Computed values

The reaction Cu* + SiCl4(g) → [1 Si in Cu's place, with 3 Cl adsorbed]* + CuCl(g) at a top Cu atom (originally bonded to 1 O) on clean Cu2O(111) (1.24 nm^2 surface supercell) was studied in RPBE//r2SCAN+rVV10 (remark: not checked against measurements), where its conversion-step reaction energy (negative = exothermic) equals -2.41 eV.
The reaction Al* + HfCl4(g) → [1 Hf in Al's place, with 1 Cl adsorbed]* + AlCl3(g) at a top Al atom (originally bonded to 3 O) on adsorbate-free amorphous Al2O3 (1.11 nm^2 surface supercell) was studied in r2SCAN+rVV10 (remark: not checked against measurements; one patch of a glass that a learned potential made), where its conversion-step reaction energy (negative = exothermic) equals -0.07 eV.
The reaction Hf* + TiF4(g) → [1 Ti in Hf's place]* + HfF4(g) at a top Hf atom (originally bonded to 6 O) on bare monoclinic HfO2(-111) (1.31 nm² cell) was studied in RPBE//r2SCAN+rVV10 (remark: not checked against measurements), where its conversion-step reaction energy (negative = exothermic) equals 0.53 eV.
The reaction In* + 2 Zn(CH3)2(g) → [2 Zn in In's place, with 1 CH3 adsorbed]* + In(CH3)3(g) at a top In atom (originally bonded to 5 O) on adsorbate-free In2O3(111) (bixbyite) (1.78 nm^2 surface supercell) was studied in r2SCAN+rVV10 (remark: not checked against measurements; a state may be metastable), where its conversion-step reaction energy (negative = exothermic) equals -0.44 eV.
Within r2SCAN+rVV10, the reaction Si* + ZrCl4(g) → [1 Zr in Si's place]* + SiCl4(g) at a top Si atom (originally bonded to 4 O) on amorphous SiO2 with 1.4 free OH per nm² (1.45 nm² cell) (remark: not checked against measurements; one patch of a glass that a learned potential made; the site is in a strained three-membered ring; the surface is metastable, as it has a lower form) is found to have a conversion-step reaction energy (negative = exothermic) of 0.93 eV.
Within HSE06-D3(BJ)//r2SCAN+rVV10, the reaction La* + TiCl4(g) → [1 Ti in La's place, with 1 Cl adsorbed]* + LaCl3(g) at a top La atom (originally bonded to 6 O) on adsorbate-free hexagonal La2O3(0001) surface (1.20 nm^2 surface supercell) (remark: not checked against measurements) is found to have a conversion-step reaction energy (negative = exothermic) of -0.75 eV.
The reaction Ca* + B(CH3)3(g) → [1 B in Ca's place, with 1 CH3 adsorbed]* + Ca(CH3)2(g) at a top Ca atom (originally bonded to 5 O) on bare CaO(100) (1.37 nm² cell) was studied in r2SCAN+rVV10 (remark: not checked against measurements), where its conversion-step reaction energy (negative = exothermic) equals 4.68 eV.
The reaction Sn* + 2 Al(CH3)3(g) → [2 Al in Sn's place, with 2 CH3 adsorbed]* + Sn(CH3)4(g) at a top Sn atom (originally bonded to 5 O) on adsorbate-free rutile-type SnO2(110) (1.29 nm^2 surface supercell) was studied in r2SCAN+rVV10 (remark: not checked against measurements; a state may be metastable; sensitive to the slab's thickness), where its conversion-step reaction energy (negative = exothermic) equals -7.77 eV.
Within rev-vdW-DF2//r2SCAN+rVV10, the reaction Zr* + HfCl4(g) → [1 Hf in Zr's place]* + ZrCl4(g) at a top Zr atom (originally bonded to 6 O) on bare monoclinic ZrO2(-111) (1.33 nm² cell) (remark: not checked against measurements) is found to have a conversion-step reaction energy (negative = exothermic) of 0.01 eV.
Within HSE06-D3(BJ)//r2SCAN+rVV10, the reaction Mg* + Ga(CH3)3(g) → [1 Ga in Mg's place, with 1 CH3 adsorbed]* + Mg(CH3)2(g) at a top Mg atom (originally bonded to 5 O) on bare MgO(100) (1.41 nm² cell) (remark: not checked against measurements) is found to have a conversion-step reaction energy (negative = exothermic) of 2.85 eV.
The reaction Co* + WF6(g) → [1 W in Co's place, with 4 F adsorbed]* + CoF2(g) at a top Co atom (originally bonded to 5 O) on clean CoO(100) (1.42 nm^2 surface supercell) was studied in HSE06-D3(BJ)//r2SCAN+rVV10 (remark: not checked against measurements; the new atom lies far from the old one's site), where its conversion-step reaction energy (negative = exothermic) equals -0.36 eV.
Within RPBE//r2SCAN+rVV10, the reaction Mn* + BCl3(g) → [1 B in Mn's place, with 1 Cl adsorbed]* + MnCl2(g) at a top Mn atom (originally bonded to 5 O) on clean MnO(100) (1.35 nm^2 surface supercell) (remark: not checked against measurements) is found to have a conversion-step reaction energy (negative = exothermic) of -1.65 eV.